Calculated properties

As_Al near the Al₂O₃/In₀.₅Ga₀.₅As(001) heterointerface on the cation-terminated face (5.8 Å into the amorphous Al2O3 from interface 1, the upper cation-terminated (001) face of In0.5Ga0.5As against Al2O3, at a site bonded to 5 O) was studied in TASK (remark: one site in one model; one charge is only metastable; the same calculation in HSE06 missed its lab check), where its transition level above valence band of In0.5Ga0.5As (+2/+1) equals 1.07 eV.